A Ga atom (bonded to 4 O; 2.85 Å from the defect) at an O vacancy holding one H (charge +1; as H on metal; the missing O was bonded to 2 In and 1 Zn; nearest metals In at 2.1 Å, In at 2.1 Å, Zn at 2.3 Å, Ga at 2.9 Å and Zn at 3.1 Å) in InGaZnO4 with an amorphous structure was studied in DFT-r2SCAN (remark: such values missed their lab check; a learned potential made the glass; the structure isn't a minimum in HSE06), where its quadrupole coupling C_Q of ⁷¹Ga equals -12.9 MHz and its field-gradient asymmetry η equals 0.66.